KNiTiF7 (Cmcm) by PBE+U -> largest on-site spin moment 1.850 Bohr magnetons
SrMnSbF (P4/nmm), +3% uniaxial strain along [001], other dimensions held by PBEsol -> largest on-site spin moment 3.557 Bohr magnetons, energy difference ΔE with respect to the unstrained lattice 3.215 meV/atom, stress along the uniaxial loading direction (positive for tension) 1.823 GPa
intermetallic EuLaNiGa7 (P4mm) by PBE+U -> largest on-site spin moment 6.720 Bohr magnetons
Rb2MnTe2 (rubidium manganese telluride) (Ibam) by PBEsol+U -> largest on-site spin moment 4.500 Bohr magnetons